* α-aluminum(III) oxide, Si-O pair (Si_Al–O_i), charge -1, atom: Al with 7 O at 1.82 to 2.36 Å, 2.0 Å from the defect: r²SCAN Bader charge of Al (ground state) 2.51 e, change in the Bader charge of Al (from the perfect crystal) 0.00 e
* perovskite cell of 8 BaTiO3 units with 2 of its titanium atoms replaced by zirconium, SG Cm, 1 SQS cell, unstressed: r2SCAN+rVV10 (remark: not checked against measurements) share of O in the valence band edge 0.99, share of Ti in the conduction band edge 0.82, share of Zr in the conduction band edge 0.09, share of O in the conduction band edge 0.07
* InGaZnO4 (amorphous), reaction Zn-O + HF → Zn-F + H-O of one molecule with one Zn-O bond, at one 2.05 Å bond chosen for a low-lying TS, where the attacked Zn has 4 O neighbors and the leaving O has 2 Ga and 2 Zn, at 99°, 113° and 126° to the bond: PBE0-D3(BJ) on r2SCAN+rVV10 geometries (remark: a learned potential made the glass; the molecule falls apart with no barrier) calculated gap of the cell at Γ (in the product) 3.33 eV
* methylated amorphous SiO2 with 2.8 Si-CH3/nm² and 1.4 OH/nm² (model of SiOCH), reaction [C4H9O3P]H* + Ru(EtCp)2 → [C4H9O3P]Ru(EtCp)* + EtCpH (Ru(EtCp)2 = bis(ethylcyclopentadienyl)ruthenium) at a full inhibitor layer of butylphosphonic acid (bound by BuPO3H2 + OH* → PC4H10O3* + H2O; 0.7 per nm²), simulation cell cross-section 1.45 nm²: HSE06-D3(BJ)//r2SCAN+rVV10 (remark: not checked against measurements; one patch of a glass that a learned potential made; the slab may have a lower form) transition-state energy (relative to the separated reactants) 1.25 eV, activation barrier (from the adsorbed state) 2.26 eV, reaction energy (from the separated reactants to the adsorbed products) 0.26 eV, reaction energy (from the separated reactants to the separated products) 1.53 eV
* substitutional defect Bi_W in an unsupported 2H-WSe2 sheet one monolayer thick: HSE06 (remark: such values missed their lab check) transition level above valence band (+1/0) 0.15 eV, transition level below conduction band (+1/0) 1.92 eV, transition level relative to the vacuum level (+1/0) -5.32 eV, transition level above valence band (0/-1) 1.05 eV, transition level below conduction band (0/-1) 1.02 eV, transition level relative to the vacuum level (0/-1) -4.42 eV
* the reactant complex of the gas-phase protolysis Ga(CH3)3 + H2O2 → Ga(CH3)2(OOH) + CH4, singlet: ωB97X-D3(BJ) entropy at 298 K and 1 bar relative to the separated reactants -147.8 J/(mol K), total Hirshfeld charge on the first reactant's atoms -0.15 e
* bare TiN(100), reaction [C4H9S]* + Ru(C6H6)(chd) → [C4H9S]Ru(C6H6)* + chd (Ru(C6H6)(chd) = (benzene)(1,3-cyclohexadiene)ruthenium) at a full inhibitor layer of butanethiol (bound by BuSH → C4H9S* + ½ H2; 5.6 per nm²), less one molecule per cell,, 1.78 nm² cell: r2SCAN+rVV10 (remark: not checked against measurements; the reference layer relaxed to a lower form) reaction energy (from the separated reactants to the separated products) 2.42 eV
* 4H-SiC (space group P63mc), interstitial C next to interstitial C, 4H polytype, charge 0, Cs symmetry, local vibrational mode: the 2nd highest of 7, shared by the defect's C and C: PBEsol at r2SCAN's lattice harmonic wavenumber 1335 cm-1